crystal & system & method & remark & Hf 4f7/2 core-level shift with respect to the substrate line [eV] & Hf 4f7/2 CLS in the initial-state approximation, relative to the substrate peak [eV] & screening component of the substrate-referenced hafnium 4f7/2 binding-energy shift [eV] \\
\hline
amorphous HfO2 with 6.7 OH per nm² & surface Hf atom (bonded to 6 O, and to Cl of the adsorbate; 3.1 Å below the adsorbate-free surface's top heavy atom) beside intact adsorbed InCl3, coverage 0.84 per nm² & r2SCAN ΔSCF on r2SCAN+rVV10 geometries & its lab check passed, but had no case like this; one small patch, and a learned potential made the glass; less sure for a transition metal in a compound & 0.65 & 0.61 & 0.04 \\